Simulation summary

A complex of a substitutional boron impurity at the aluminum site and a substitutional sulfur impurity at the nitrogen site (BAl–SN) in AlN (charge 0, spin 1/2, about Cs symmetry, nucleus: Al with 4 N at 1.86 to 1.90 Å, 4.81 Å from the atom with the most spin, mean of 2 alike) was studied in r2SCAN on HSE06 geometries (remark: this charge is never the stable one; the isotropic part lacks core polarization), where its ²⁷Al isotropic hyperfine coupling constant equals 21.0 MHz and its ²⁷Al dipolar hyperfine coupling b (A∥ = a_iso + 2b) equals 0.86 MHz.